{"compound": "ZrSeTe", "space_group": "P3m1", "system": "nanosheet, layer count 4", "method": "LDA", "energy of cleavage [J m-2]": 0.30}
{"compound": "ordered HfSe1.5S0.5", "space_group": "Cm", "system": "nanosheet, 1-layer slab", "method": "PET-OMat-S+D3(BJ) (machine-learned potential)", "energy of cleavage [J m-2]": 0.41}
{"compound": "1T-Sc2CCl2", "system": "nanosheet, layer count 3", "method": "rVV10", "energy of cleavage [J m-2]": 0.32}
{"compound": "2H-CdI2", "system": "nanosheet, layer count 4", "method": "PBEsol+D3(BJ)", "energy of cleavage [J m-2]": 0.41}